## SnVS2 (R-3m)
r2SCAN meta-GGA results
elastic stiffness C11: 99.3 GPa
elastic stiffness C12: 31.9 GPa
elastic stiffness C13: 33.9 GPa
elastic stiffness C33: 179 GPa
elastic stiffness C44: 12.8 GPa
elastic stiffness C14: -0.4 GPa

## C15H12N2O6 (P-1)
r2SCAN+rVV10 results
energy above the convex hull: 339 meV per atom
atomization energy per atom: 5.10 eV per atom
ρ_calc: 1.63 g cm⁻³

## Mg2Rh5SnP2 (P4/mbm)
r2SCAN meta-GGA results
density of states at the Fermi energy: 0.35 per eV per atom

## MgSb2Se4 (Cmc21)
r2SCAN+rVV10 results
5s-projected electron count per Sb site in the occupied bands: 1.9
centroid of the occupied Sb 5s PDOS (E_VBM = 0): -8.42 eV
5p-projected electron count per Sb site in the occupied bands: 2.5
4p-projected electron count per Se site in the occupied bands: 4.7
centroid of the occupied Se 4p PDOS (E_VBM = 0): -2.55 eV